Sr3ZrGe2O9 (space group P-3m1, #164) by DFT-r2SCAN => magnetic moment per atom 0.00 μB per atom
V3Cd4C2 (space group R-3m) by DFT-r2SCAN => magnetic moment per atom 0.00 μB per atom
CsGaSiSe4 (space group I-4) by r²SCAN+rVV10 => magnetic moment per atom 0.00 μB per atom
VS (space group Imm2, #44) by DFT-r2SCAN => magnetic moment per atom 1.50 μB per atom
Sb2Te3 (space group P21/m, #11) by r²SCAN+D4 => magnetic moment per atom 0.00 μB per atom
Ca4SnS5 (space group C2/m) by DFT-r2SCAN => magnetic moment per atom 0.00 μB per atom
corundum-type Co2O3 by DFT-r2SCAN => magnetic moment per atom 0.00 μB per atom
WB2 (space group Pmmn) by DFT-r2SCAN => magnetic moment per atom 0.00 μB per atom
SrZn15TeS15 (space group Pmn21, #31) by r²SCANh => magnetic moment per atom 0.00 μB per atom
Ag2HgGeSe4 (space group I-4) by r²SCAN+rVV10 => magnetic moment per atom 0.00 μB per atom
Cu2GaAlTe4 (space group Pmn21, #31) by DFT-r2SCAN => magnetic moment per atom 0.00 μB per atom
Ta3Si2B4 (space group Immm) by DFT-r2SCAN => magnetic moment per atom 0.00 μB per atom